Simulation summary

Calculations on CrMoO4 (space group C2/m) with r²SCAN+U yield a Λ50 (r2SCAN+U phonon BTE, 300 K) of 70.5 nm and a four-phonon contribution to the total scattering rate of heat-carrying phonons at 300 K (BTE, r2SCAN+U) of 5.7 %.
With r²SCAN+U, we obtain for orthorhombic CrYO3 a Λ50 (r2SCAN+U phonon BTE, 300 K) of 64.3 nm and a four-phonon contribution to the total scattering rate of heat-carrying phonons at 300 K (BTE, r2SCAN+U) of 6.0 %.
With r²SCAN+U, we obtain for O'3-NaNiO2 (space group C2/m) a Λ50 (r2SCAN+U phonon BTE, 300 K) of 18.6 nm, a four-phonon contribution to the total scattering rate of heat-carrying phonons at 300 K (BTE, r2SCAN+U) of 7.8 % and an enhancement of lattice thermal conductivity by isotopic purification at 300 K (r2SCAN+U) of 1.7 %.
Calculations on Mn2Na3SbO6 (space group #12) with r²SCAN+U yield a Λ50 (r2SCAN+U phonon BTE, 300 K) of 31.5 nm, a four-phonon contribution to the total scattering rate of heat-carrying phonons at 300 K (BTE, r2SCAN+U) of 9.4 % and a proportion of r2SCAN+U κ_lat remaining with grain-boundary scattering in 50 nm grains at 300 K of 59.9 %.